Computed values

The neutral indium vacancy (site 2 of 5) in In5GaAs2Sb4 [Pm, No. 6] (24 atoms per supercell) was studied in HSE, where its density of states within about 0.4 eV of the Fermi energy equals 0.360 states/eV per atom.

Zn5In2TeSe7 [Cm, No. 8] was studied in GGA-PBEsol, where its ΔE_f equals -0.57 eV/atom.

Within r²SCAN, an indium-for-magnesium substitution in MgCdZn2Se4 [Pmm2, No. 25] (1-in-4 replacement) is found to have a cell length a of 4.135 Å, a lattice parameter b of 4.151 Å, a c of 11.89 Å, a mean distance between the dopant and its 4 nearest neighbours of 2.716 Å and a volume change per atom of 1.841 %.

Au2HgO4 [I41/a, No. 88] was studied in HSE12, where its calculated band-gap energy equals 2.61 eV.

Within HSE12s, a neutral platinum self-interstitial in Pt5AlSn [P4/mmm, No. 123] (28 atoms per supercell) is found to have a density of states within about 0.4 eV of the Fermi energy of 0.342 states/eV per atom.

A tin-for-germanium substitution (next to 3 Hf and 6 Ru) in HfRuGe [Cc, No. 9] (1-in-12 replacement) was studied in GGA-PBEsol, where its density of states within about 0.4 eV of the Fermi energy equals 0.383 states/eV per atom.

Within HSE, the TaPt3Ni(110) surface [C2/c, No. 15] (t_film = 8.5 Å) is found to have a work function of 4.77 eV.

Within LDA, a phosphorus-for-sulfur substitution in Cu2ZnSnS4 (copper zinc tin sulfide) [I-4, No. 82] (1-in-16 replacement) (remark: doubtful: it includes the strain energy of another functional's geometry) is found to have a substitution energy E_sub of 1.35 eV.

Within r²SCAN, S substituting for Se (next to 4 Mo) in NaMo6Se8 [R-3] (1 in 16) is found to have a density of states within about 0.4 eV of the Fermi energy of 0.487 states/eV per atom.

Ca4Ag2InGa [R-3m] was studied in HSE, where its density of states within about 0.4 eV of the Fermi energy equals 0.521 states/eV per atom.

Ti2TaVO8 [Imm2, No. 44] was studied in LDA+U, where its magnetization M equals 0.17 μB/atom.

A tin-for-lead substitution in SbPbF7 [P-1, No. 2] (1-in-4 replacement) was studied in mBEEF, where its calculated max. energy gap near E_F equals 3.538 eV and its calculated energy separation between the highest filled and lowest empty states equals 3.538 eV.

NaPd3Si2 [Imm2, No. 44] was studied in MS-PBEl, where its density of states within about 0.4 eV of the Fermi energy equals 0.244 states/eV per atom.

Within r2SCAN+D3(BJ)-ATM, a chlorine-for-sulfur substitution in AgHS [Ama2, No. 40] (1-in-8 replacement) is found to have a calculated max. energy gap near E_F of 1.034 eV and a calculated energy separation between the highest filled and lowest empty states of 0.000 eV.

A (001)-oriented surface of KAuI4 (potassium tetraiodoaurate) [P21/c, No. 14] (t_film = 6.8 Å) was studied in r²SCAN, where its ionization potential equals 5.78 eV.

A neutral Ar interstitial in Mg3Sc4Ru [P4/mmm] (32-atom cell, from the pure elements) was studied in MACE-MPA-0 (machine-learned potential), where its ΔE_f equals -0.44 eV.